First-principles data

According to HSEsol, MgHfNi4 in F-43m (remark: without LO-TO splitting) has a highest optical phonon frequency at Γ of 373 1/cm.
According to WC, Ti3C2 in P-3m1 has an electronic density of states near the Fermi level (within about 0.2 eV) of 0.636 states/eV per atom.
At the DFT (PBEsol) level, CdCr2SnO6 in R3 shows a volume of 11 Å³/atom.
According to DFT (LDA), SrPtAg4 in P-6m2 has an electronic density of states near the Fermi level (within about 0.2 eV) of 0.297 states/eV per atom.